* RbHg$_2$Br$_5$ [I4/mcm], spin-unpolarized: r²SCAN+rVV10 mass density 5.29 g/cm^3, cohesive energy 2.08 eV per atom
* CrV2Se3 [P63/mcm]: r2SCAN meta-GGA mass density 5.84 g/cm^3, cohesive energy 4.32 eV per atom, electronic DOS g(E$_F$) 0.20 per eV per atom